HSE06 predicts that S_O-V_O in theta-Al2O3 (in the lowest-energy configuration along its migration path) (remark: not checked against measurements) has a relaxation volume ΔV_rel of the 0 charge state of 7.9 Å^3.
DD-r2SCAN predicts that Mg on Hf's site next to Sc on Hf's site in monoclinic HfO2 (space group P21/c) (in its lowest form at each charge) (remark: the pair may not be bound; not checked against measurements) has a defect relaxation volume in charge state -3 at EF = E_VBM of 5.5 Å^3, a defect relaxation volume in charge state -3 at EF = E_CBM of 1.8 Å^3, a ∂E^f/∂ε_biax, (001) plane, tensile ε > 0, q = -3, EF = VBM of -94 meV/% and a ∂E_form/∂ε for [100] uniaxial loading with free lateral relaxation, tensile strain positive, charge -3, Fermi energy at the VBM of -150 meV/%.
r²SCAN gives As_Si-N_C in 4H-SiC (energetically preferred configuration in each charge state) (remark: not checked against measurements) a relaxation volume ΔV_rel of the 0 charge state of 5.5 Å^3, a formation energy sensitivity to equibiaxial tensile strain in the (001) plane for the defect with charge 0, ∂E_form/∂ε of -203 meV/%, a rate of change of the formation energy with uniaxial-stress tensile strain along [100], q = 0, lowest value over orientations of -134 meV/% and a dE_f/dε for uniaxial stress ∥ [100] (ε > 0 in tension, q = 0, max. over orientations) of 24 meV/%.
HSE06 predicts that C_N-Zr_Al in 2H-AlN (energetically preferred configuration in each charge state) (remark: not checked against measurements) has a relaxation volume ΔV_rel of the 0 charge state of 11.6 Å^3, a formation energy sensitivity to equibiaxial tensile strain in the (001) plane for the defect with charge 0, ∂E_form/∂ε of -327 meV/% and a strain coefficient of the formation energy for uniaxial stress along [100], tension positive, charge state q = 0 of -116 meV/%.